First-principles data

HfO2 (space group P42/nmc), interstitial Mo / DD-RSH-CAM (remark: a lower state may be missing; less sure for a partly filled d or f shell; this method missed its lab check) / transition level above valence band (+3/+2): 3.47 eV / transition level below conduction band (+3/+2): 3.85 eV / transition level above valence band (+2/+1): 5.20 eV / transition level below conduction band (+2/+1): 2.12 eV / transition level above valence band (+1/0): 5.44 eV / transition level below conduction band (+1/0): 1.88 eV